First-principles data

1. a-HfO2 (6.7 OH/nm²), reaction O-H* + Hf(NMe2)4 → O-Hf(NMe2)3* + HNMe2 (Hf(NMe2)4 = tetrakis(dimethylamido)hafnium) at a full inhibitor layer of CF3C2H4SH (bound by CF3C2H4SH + OH* → C3H4SF3* + H2O; 3.3 per nm²), 1.19 nm² cell: HSE06-D3(BJ)//r2SCAN+rVV10 (remark: not checked against measurements; an unconfirmed saddle; one patch of a glass that a learned potential made) transition-state energy (relative to the separated reactants) -0.08 eV, activation barrier (from the adsorbed state) 0.73 eV, shift of the transition-state energy by the inhibitor (inhibited less uninhibited surface, each at its best site) 1.97 eV
2. a-Si3N4 slab terminated by NH2 (4.3 nm⁻²) and NH (4.3 nm⁻²), reaction N-H* + MoCp2H2 → N-MoH(C5H5)2* + H2 (MoCp2H2 = bis(cyclopentadienyl)dihydridomolybdenum) at a full inhibitor layer of acetic acid (bound by AcOH + NH2* → C2H3O2* + NH3; 4.3 per nm²), less one molecule per cell,, 1.16 nm² cell: HSE06-D3(BJ)//r2SCAN+rVV10 (remark: not checked against measurements; a structure isn't fully relaxed; from a constrained structure, not a true saddle; its edge-sharing tetrahedra may be unusually reactive; one patch of a glass that a learned potential made; the slab has a lower form) transition-state energy (relative to the separated reactants) 2.63 eV, activation barrier (from the adsorbed state) 3.55 eV, shift of the transition-state energy by the inhibitor (inhibited less uninhibited surface, each at its best site) 0.81 eV